Q: What does DFT-HSE06 give for Zr on Al's site next to a vacancy of Al in wurtzite AlN [P63mc] (charge -1, spin 1/2, about C1 symmetry, nucleus: Al with 4 N at 1.88 to 1.90 Å, 4.6 Å from the atom with the most spin)?
A: The quadrupole coupling eQVzz/h of ²⁷Al is 2.28 MHz, the field-gradient asymmetry η is 0.26, the net spin on the atom (in its Voronoi cell) is 0.004 electrons, the net s spin on the atom (in its PAW sphere) is 0.001 electrons, the net p spin on the atom (in its PAW sphere) is 0.002 electrons and the net d spin on the atom (in its PAW sphere) is 0.001 electrons.

Task: estimate the DFT-HSE06 result for the Y–C complex (YAl–CAl) in corundum (Al₂O₃) (charge +2, spin 1/2, about C1 symmetry, nucleus: Al with 6 O at 1.81 to 2.01 Å, 2.01 Å from the atom with the most spin).
Answer: quadrupole coupling eQVzz/h of ²⁷Al -7.96 MHz, field-gradient asymmetry η 0.52, net spin on the atom (in its Voronoi cell) -0.005 electrons, net s spin on the atom (in its PAW sphere) -0.001 electrons, net p spin on the atom (in its PAW sphere) -0.003 electrons and net d spin on the atom (in its PAW sphere) -0.001 electrons